DFT-r2SCAN run on Y4CoCuS2 (Amm2), -1.5% biaxial strain in the (001) plane finished: cell parameter a = 3.895 Å, length of lattice vector b = 3.791 Å, lattice parameter c = 22.38 Å, ρ = 5.450 g cm⁻³, average nearest-neighbor distance = 2.676 Å, shortest Cu–neighbor distance in the first coordination shell = 2.465 Å